Computed values

r2SCAN+rVV10 predicts that the band of the Si-O stretch of OH bonded to Si (mixed with the motion of the slab's own bonds; bend of OH bonded to Si; 5 modes per cell) at the reacting site before the step O-Ru(C5H5)(CO)2* + H2O → O-Ru(OH)(CO)2* + CpH (earlier: RuCpEt(CO)2 binds at O-H and loses Et as C2H6) on Q³ α-cristobalite SiO₂(101) surface (4.9 SiOH nm⁻²) (1.6 nm² surface cell) has a mean length of the stretching bonds of 1.633 Å, a Cartesian force constant between the bond's two atoms (along the bond) of 25.6 eV/Å² and a share of the named motion in the band of 65 %.